Simulation summary

DFT (r2SCAN) gives CsNbV₂O₈ (No. 11) an energy above hull of 0.0 meV/atom, a cohesive energy of 5.94 eV/atom and a density of 3.68 g/cm³.
r2SCAN+rVV10 gives Cs₅Nb₂S₄Cl₉ (No. 71) an elastic constant (C11) of 33.1 GPa, an elastic constant (C12) of 9.1 GPa, an elastic constant (C13) of 8.7 GPa, an elastic constant (C22) of 30.1 GPa, an elastic constant (C23) of 17.4 GPa and an elastic constant (C33) of 34.8 GPa.
DFT (r2SCAN) gives stannite-type Cu₂CdSnTe₄ a r2SCAN gap without the coupling of 0.21 eV.
DFT (r2SCAN) predicts that Y₅ScZn₄ (No. 47) has a volume of 24.1 Å³/atom.
r2SCAN+U shifted to the HSE06 gap predicts that SrSnVF6 (P-31c) has a computed onset above band gap of 0.21 eV, an onset of direct absorption at 10 per μm of 5.22 eV, a direct absorption at 589 nm of 0.00 per μm and an efficiency of an ideal solar cell 0.5 μm thick by direct absorption of 10.3 %.
DFT (r2SCAN) gives ScMgZrCu (No. 99) an interband ε2 (3 eV) of 9.5 and an interband ε2 (5 eV) of 5.4.
r2SCAN+U predicts that BaDy₂MnO₅ (No. 62) (remark: 4f levels left out) has a computed least direct gap of 1.95 eV.
r2SCAN+U predicts that RbBe2UCl8 (R-3) has an energy above hull of 48 meV/atom and a density of 3.29 g/cm³.
DFT (r2SCAN) predicts that MgRh3B2 (P6/mmm) has a width of hyperbolic range of 0.00 eV and a mean interband ε2 from 800 to 2500 nm of 24.
r2SCAN+rVV10 gives Ag₃PdBr₆Cl₂ (No. 12) a states at the Fermi level of 0.56 per eV per atom.
DFT (r2SCAN) gives HfIrCu₄ (No. 216) a plasma frequency of 3.54 eV, a rms Fermi velocity of 2.72 ×10⁵ m/s and a resistivity times mean free path of 11.4 ×10⁻¹⁶ Ω m².
DFT (r2SCAN) predicts that Au₂GaSb (No. 160) has a field gradient Vzz (Ga) of 3.13 ×10²¹ V/m², a field gradient's asymmetry (Ga) of 0.00, a quadrupole coupling size (Ga) of 13.0 MHz, a highest NQR line (Ga) of 6.48 MHz, a field gradient Vzz (Sb) of -2.39 ×10²¹ V/m² and a field gradient's asymmetry (Sb) of 0.00.
DFT (r2SCAN) gives BiIrS₂ (No. 166) a colour CIELAB (L*) of 71, a colour CIELAB (a*) of -3, a colour CIELAB (b*) of 1 and a colour CIELAB (C*) of 3.
DFT (r2SCAN) predicts that ScAsTe (No. 129) has a quadrupole coupling size (As) of 197 MHz, a highest NQR line (As) of 98.4 MHz, a field gradient Vzz (Te) of 8.02 ×10²¹ V/m² and a field gradient's asymmetry (Te) of 0.00.
DFT (r2SCAN) gives ScIr5Al4 (P4/mmm) a mean Bader basin volume (Sc) of 9.7 Å³, a mean Bader basin volume (Ir) of 22.9 Å³ and a mean Bader basin volume (Al) of 4.2 Å³.
DFT (r2SCAN) predicts that Ca2Ni4SnAs3 (P-4m2) has a field gradient Vzz (Ca) of 0.87 ×10²¹ V/m², a field gradient's asymmetry (Ca) of 0.95, a quadrupole coupling size (Ca) of 0.859 MHz, a highest NQR line (Ca) of 0.166 MHz, a field gradient Vzz (Sn) of -21.2 ×10²¹ V/m² and a field gradient's asymmetry (Sn) of 0.00.
r2SCAN+U gives MgVO₃ (No. 62) a mean spins with what they induce (V) of 1 μB.
DFT (r2SCAN) predicts that beta-MnS has a mean electron mass of 1.20 m_e.
r2SCAN shifted to the HSE06 gap gives Ca₃Al₃N₅ (No. 2) a refractive index at long wavelengths of 2.13, an electronic permittivity of 4.55, a refractive index at 589 nm of 2.20, a birefringence at long wavelengths of 0.033, a birefringence at 589 nm of 0.041 and a Abbe number of 22.
r2SCAN+rVV10 predicts that C₁₂H₁₈N₈O₆ (No. 2) has an energy above hull of 352 meV/atom, a cohesive energy of 4.52 eV/atom and a density of 1.62 g/cm³.
r2SCAN+rVV10 predicts that K₂CeYTe₄ (No. 10) has a volume of 36.4 Å³/atom.
DFT (r2SCAN) predicts that Y3Mg4 (I4/mmm) has a shear modulus of 25.2 GPa, a Young's modulus of 62.5 GPa, a Poisson ratio of 0.24, a density of 3.17 g/cm³, a hydrostatic bulk modulus of 40.2 GPa and a universal anisotropy index of 2.0.
hybrid DFT (HSE06) gives YFeGe2O7 (C2/m) a computed least direct gap of 4.20 eV.
r2SCAN+rVV10 gives RbBePuSe3 (P21/m) a volume of 29.1 Å³/atom.